Calculated properties

1. bare Ir(111), surface Ir atom (bonded to 9 Ir, and to O of the adsorbate; level with the adsorbate-free surface's top heavy atom; one of 4 alike) beside reacted RuO4 (split into O3Ru (on Ir) and O (on Ir)), coverage 0.98 per nm²: r2SCAN ΔSCF on r2SCAN+rVV10 geometries (remark: its lab check passed, but had no case like this; other products may be lower) core-level Ir 4f7/2 binding energy (from the Fermi level, calibrated to one measured line) 60.69 eV, core-level Ir 4f7/2 binding-energy shift (relative to the substrate's own line) -0.12 eV, initial-state part of the Ir 4f7/2 shift (relative to the substrate's own line) -0.14 eV, final-state (screening) part of the Ir 4f7/2 shift (relative to the substrate's own line) 0.02 eV